First-principles data

WTa3C4 in R-3m, at 20 GPa / r2SCAN / DOS within ~0.2 eV of EF: 0.302 states/eV per atom
titanium dioxide in P6_222 / GFN1-xTB (tight binding) / effective mass of electrons: 2.01 m₀; vs experiment: TiO2 (anatase, I41/amd): electron mass = 1 m_e (single crystal)
Ni2In-type NiMnGe, -1% biaxial strain in the (0001) plane / LDA / DOS within ~0.2 eV of EF: 0.682 states/eV per atom / electron spin polarization in an energy window around EF: -12.54 % / largest atomic spin magnetic moment: 2.484 μB
NaHTa2O6 in R3 / vdW-DF (remark: doubtful) / mh* (harmonic average over directions): 2.961 m₀